First-principles data

* monoclinic BaBi₂Sc (C2/m): r²SCAN+rVV10 mean interband ε″ (800–2500 nm) 5.8
* rhombohedral In₃MgSn₃ (R3̄): r2SCAN meta-GGA imaginary part of the interband dielectric function at 3 eV 6.1, imaginary part of the interband dielectric function at 5 eV 1.3
* tetragonal Ag₂BaS₂ (I4/mmm): r2SCAN meta-GGA energy separation between the two highest valence bands 0.15 eV
* stannite-type CuGaSe₄Zn₂: r2SCAN meta-GGA Ga 4p electron count per atom (filled states) 1.7, Se 4p electron count per atom (filled states) 4.9, Se 4p-band center vs. VBM (occupied states) -3.39 eV
* rhombohedral Fe₉HfNb₂ (R3̄m): r2SCAN meta-GGA N(EF) including spin-orbit coupling 0.66 per eV per atom, binding energy per atom relative to free atoms (SOC included) 5.05 eV atom⁻¹
* tetragonal CrInNi₆ (P4/mmm): r2SCAN meta-GGA ρλ product along the least favorable axis 17.3 ×10⁻¹⁶ Ω m², spin polarization of the current -1 %
* monoclinic F₂ITl₃ (P2₁/m): r²SCAN+rVV10 F 2p electron count per atom (filled states) 5.6, F 2p-band center vs. VBM (occupied states) -3.56 eV
* hexagonal Sc₆Y₂Zr (P6/mmm): r2SCAN meta-GGA Y 4d electron count per atom (filled states) 2.3, Y 4d-band center vs. EF (occupied states) -1.06 eV, Sc 3d electron count per atom (filled states) 1.8, Sc 3d-band center vs. EF (occupied states) -0.83 eV, Zr 4d electron count per atom (filled states) 3.1, Zr 4d-band center vs. EF (occupied states) -0.98 eV
* tetragonal CGa₂Ti₆ (P4/mmm): r2SCAN meta-GGA net spin moment 0.00 μB per atom
* Sr2Cu4AlSi (P-3m1): r2SCAN meta-GGA Sr 4d partial density of states at the Fermi level per eV per Sr atom 0.42, Cu 3d partial density of states at the Fermi level per eV per Cu atom 0.083, Al 3p partial density of states at the Fermi level per eV per Al atom 0.65, Si 3p partial density of states at the Fermi level per eV per Si atom 0.23
* monoclinic C₆H₄N₂S₄ (P2₁/c): r²SCAN+rVV10 shifted to the HSE06 gap direct-transition absorption onset at α = 1 × 10⁴ cm⁻¹ 2.87 eV, calculated absorption onset relative to the band gap 0.02 eV, direct-transition absorption onset at α = 10 × 10⁴ cm⁻¹ 2.94 eV, α_dir(589 nm) 0.00 per μm, limiting efficiency of a 0.5-micrometre-thick solar cell based on the direct absorption spectrum 6.1 %
* orthorhombic B₄S₇Sn (Pmn2₁): r²SCAN shifted to the HSE06 gap direct-transition absorption onset at α = 1 × 10⁴ cm⁻¹ 3.43 eV, calculated absorption onset relative to the band gap 0.41 eV, direct-transition absorption onset at α = 10 × 10⁴ cm⁻¹ 3.62 eV, α_dir(589 nm) 0.00 per μm, limiting efficiency of a 0.5-micrometre-thick solar cell based on the direct absorption spectrum 1.6 %
* Ca6PtAg (Amm2): r2SCAN meta-GGA imaginary part of the interband dielectric function at 3 eV 2.6, imaginary part of the interband dielectric function at 5 eV 3.2
* hexagonal PdPtSn (P6₃/mmc): r2SCAN meta-GGA average atomic basin volume of palladium from Bader analysis 16.3 Å^3, average atomic basin volume of platinum from Bader analysis 19.8 Å^3, average atomic basin volume of tin from Bader analysis 15.1 Å^3
* cubic O₃PbTi: r2SCAN meta-GGA average atomic basin volume of lead from Bader analysis 18.5 Å^3, average atomic basin volume of titanium from Bader analysis 6.7 Å^3, average atomic basin volume of oxygen from Bader analysis 11.9 Å^3
* orthorhombic B₂Ir₃ (Imma): r2SCAN meta-GGA stiffness coefficient c11 512 GPa, stiffness coefficient c12 185 GPa, stiffness coefficient c13 226 GPa, stiffness coefficient c22 574 GPa, stiffness coefficient c23 178 GPa, stiffness coefficient c33 574 GPa
* tetragonal HfSiV (P4/nmm): r2SCAN meta-GGA V NQCC (absolute value) 0.364 MHz, highest V NQR frequency 0.078 MHz, electric field gradient Vzz at Si -0.48 ×10²¹ V/m², asymmetry parameter of the electric field gradient at Si 0.00
* Y3Au3Zn8 (C2/m): r2SCAN meta-GGA N(EF) including spin-orbit coupling 0.45 per eV per atom
* cubic TcV (Pm3̄m): r2SCAN meta-GGA (remark: metallic, and in good metals electrons carry most of the heat) bulk modulus divided by modulus of rigidity 2.00, compressional wave velocity 7.08 km/s, transverse elastic wave velocity vt 3.88 km/s, mean acoustic wave velocity 4.33 km/s, TD 540 K, theoretical minimum κL 1.5 W/m·K
* monoclinic F₆FrTl₅ (C2/m): HSE06 hybrid DFT calculated direct band gap 4.21 eV, calculated band gap including spin-orbit coupling 3.84 eV, calculated lowest direct energy gap with spin–orbit effects 4.04 eV
* monoclinic BrH₂LaS₂ (P2₁/m): r2SCAN meta-GGA bulk modulus divided by modulus of rigidity 1.94, compressional wave velocity 3.68 km/s, transverse elastic wave velocity vt 2.04 km/s, mean acoustic wave velocity 2.27 km/s, TD 246 K, theoretical minimum κL 0.57 W/m·K
* BaLaMnSe4 (Cmcm): r²SCAN + spin-orbit coupling magnetocrystalline anisotropy energy per unit volume 0.052 MJ/m³, magnetocrystalline anisotropy energy 0.061 meV per magnetic atom, μ₀H_a 0.53 T, dimensionless magnetic hardness (κ) 1.03, theoretical (BH)_max 12 kJ/m³, spin part of the magnetisation 0.25 T
* BaBi6O4(AsO4)4 (P-1): r2SCAN meta-GGA As 4s electron count per atom (filled states) 0.5, As 4s-band center vs. VBM (occupied states) -8.20 eV, As 4p electron count per atom (filled states) 1.2, As 4p-band center vs. VBM (occupied states) -4.55 eV, O 2p electron count per atom (filled states) 5.0, O 2p-band center vs. VBM (occupied states) -2.28 eV
* tetragonal Bi₂CSc₂Ti₂ (I4/mmm): r2SCAN meta-GGA ρλ product along the least favorable axis 47.4 ×10⁻¹⁶ Ω m²